DFT results

Nb6Mn5Ru (Immm) by LDA => density of states within about 0.4 eV of the Fermi level 0.747 states/eV per atom
Sc₄Li₂AlGa₃ (Amm2) by GAM (remark: doubtful: it relaxed to a cell whose proportions differ from the given one's by over 8%) => density of states within about 0.4 eV of the Fermi level 0.734 states/eV per atom, energy of mixing from Sc2LiGa2 and Sc2LiAl2 in the P4/mbm structure 2.165 meV/atom
Hf₅TiN₆ (P2/m) by r2SCAN+SOC => density of states within about 0.4 eV of the Fermi level 0.324 states/eV per atom
La₃IrPt₂ (C2/m), Zn_Pt center (site 1 of 2), site fraction 1/12 by r²SCAN => density of states within about 0.4 eV of the Fermi level 0.613 states/eV per atom
CaPd₂Sb (Pnma) by HISS => density of states within about 0.4 eV of the Fermi level 0.222 states/eV per atom
Sr₂Pd₆Sn (C2/m) by r2SCAN+rVV10 => density of states within about 0.4 eV of the Fermi level 0.324 states/eV per atom
Ta₂PtAl₃ (R3̄m) by LDA => density of states within about 0.4 eV of the Fermi level 0.486 states/eV per atom
HfZrNbS6, neutral Nb-on-Zr antisite in a sheet, 36-atom cell by HSE12s => density of states within about 0.4 eV of the Fermi level 0.271 states/eV per atom
Y₃Ni₂Zn (P4/mmm), V_Ni⁰ center, periodic cell with 24 atoms by PBEsol => density of states within about 0.4 eV of the Fermi level 0.752 states/eV per atom
Zr₂Si (I4/mcm) by SCAN+rVV10 => density of states within about 0.4 eV of the Fermi level 0.537 states/eV per atom
Hf2TiSe2Te4, sheet by r2SCAN+D3(BJ)-ATM (remark: doubtful) => density of states within about 0.4 eV of the Fermi level 0.231 states/eV per atom
Pd₁₂Ag₃Ga (P4/mmm) by r²SCAN => density of states within about 0.4 eV of the Fermi level 0.882 states/eV per atom